First-principles data

We ran r²SCAN+rVV10 shifted to the HSE06 gap on BaLa2In2Se7 in Pbam and found that its calculated onset above band gap is 0.36 eV, its onset of direct absorption at 10 per μm is 2.88 eV, its direct absorption at 589 nm is 2.7 per μm and its efficiency of an ideal solar cell 0.5 μm thick by direct absorption is 22.7 %.